First-principles data

| Crystal | Space group | Case | Functional | Elastic constant C44 [GPa] | Poisson's ratio (Hill average) | Longitudinal speed of sound in a polycrystal [km/s] | Transverse speed of sound in a polycrystal [km/s] | Elastic Debye temperature [K] | experiment |
|---|---|---|---|---|---|---|---|---|---|
| CuAu-ordered InCuS₂ | P4̄m2 | at 2 GPa | PET-MAD-S 1.6 (machine-learned potential) | 31.75 | 0.373 | 4.758 | 2.141 | 262.0 | InCuS2 (I-42d) at ambient pressure: Debye temperature = 273 K (T -> 0 K) |